Computed values

formula; symmetry; case; functional; remark; result
BaNiF6; R-3m; +1.5% biaxial strain in the (0001) plane; r2SCAN-L; -; "harmonic average of the effective mass of holes over crystal directions 5.194 m_e; elastic strain energy 1.163 meV/atom; mean in-plane stress σ_∥ (positive = tensile) 1.697 GPa"
Na2CdSTe; P3m1; -; PBEsol; -; harmonic average of the effective mass of holes over crystal directions 0.325 m_e
C2H8N2; P21/c; -; rVV10; doubtful; harmonic average of the effective mass of holes over crystal directions 1.562 m_e
Bi1 Cu2 F4 S2 Sb1; Amm2; -; PBEsol; doubtful; harmonic average of the effective mass of holes over crystal directions 0.701 m_e
N6 Zn1; C2; (010) plane strained biaxially by +2.4%; r2SCAN; -; "harmonic average of the effective mass of holes over crystal directions 1.785 m_e; elastic strain energy 0.952 meV/atom; mean in-plane stress σ_∥ (positive = tensile) 0.741 GPa"
C20H17ClN2O4; P1; pressurized to 1.5 GPa; r2SCAN+D3(BJ); doubtful; harmonic average of the effective mass of holes over crystal directions 2.850 m_e
Y2O2Te; I4/mmm; -; LDA; -; harmonic average of the effective mass of holes over crystal directions 0.421 m_e
SrY2F8; P4/mmm; -; HSE06; doubtful; harmonic average of the effective mass of holes over crystal directions 2.684 m_e
Ag1 Ba1 Hf1 Na1 S4; I-4; -; SCAN+rVV10; -; harmonic average of the effective mass of holes over crystal directions 0.904 m_e
As5 B2 Ga3; Imm2; -; r2SCAN; -; harmonic average of the effective mass of holes over crystal directions 0.158 m_e
Bi2 K1 Nb1 O6; R3; -; LAK; doubtful; harmonic average of the effective mass of holes over crystal directions 2.247 m_e
germanium diselenide (GeSe2); P41212; +3% shear deformation between [100] and [001]; PBEsol; -; "harmonic average of the effective mass of holes over crystal directions 0.593 m_e; median optical excitation energy 3.871 eV; elastic strain energy 1.721 meV/atom; shear stress component 0.704 GPa"
As4 Be1 Mg1 Si2; I-4; (001) plane strained biaxially by -1%; PBEsol; -; "harmonic average of the effective mass of holes over crystal directions 0.244 m_e; elastic strain energy 1.430 meV/atom; mean in-plane stress σ_∥ (positive = tensile) -1.069 GPa"
Au1 C2 K1 N2; R-3m; -; TASK; -; harmonic average of the effective mass of holes over crystal directions 4.546 m_e
Cu1 F6 Rb1; R-3m; -; optB88-vdW; doubtful: the gap is so narrow that the bands may be inverted; harmonic average of the effective mass of holes over crystal directions 3.954 m_e
C5H5ClIN; P21/m; uniaxially strained by -1.5% along [001]; rVV10; doubtful; harmonic average of the effective mass of holes over crystal directions 2.919 m_e
Ag1 O7 S2 Ta1; Cmcm; (100) plane strained biaxially by -0.8%; rev-vdW-DF2; -; "harmonic average of the effective mass of holes over crystal directions 3.413 m_e; elastic strain energy 0.858 meV/atom; mean in-plane stress σ_∥ (positive = tensile) -1.000 GPa"
NiZnSi6N6; Fm-3m; -; PBEsol; -; harmonic average of the effective mass of holes over crystal directions 0.696 m_e
Hf1 Pd1 S6 Zr1; P1; (010) plane strained biaxially by +1%; r2SCAN; -; harmonic average of the effective mass of holes over crystal directions 0.929 m_e
Al3 Ga1 P4 S12 Se4; P1; (001) plane strained biaxially by +1%; PBEsol; -; "harmonic average of the effective mass of holes over crystal directions 0.798 m_e; elastic strain energy 0.617 meV/atom; mean in-plane stress σ_∥ (positive = tensile) 0.483 GPa"
GaAl4P4As; R3m; -; r2SCAN; -; "harmonic average of the effective mass of holes over crystal directions 0.356 m_e; median optical excitation energy 5.095 eV"
theta-alumina; -; +3.6% [100] uniaxial strain, lateral dimensions fixed; r2SCAN; -; "harmonic average of the effective mass of holes over crystal directions 4.133 m_e; axial stress under uniaxial loading (tensile positive) 10.11 GPa"
SrLa2HfO6; R-3; -; PBEsol; -; harmonic average of the effective mass of holes over crystal directions 1.678 m_e
Ba1 Bi2 O4; Fd-3m; in the unit cell of BaLu2O4; r2SCAN; -; harmonic average of the effective mass of holes over crystal directions 1.873 m_e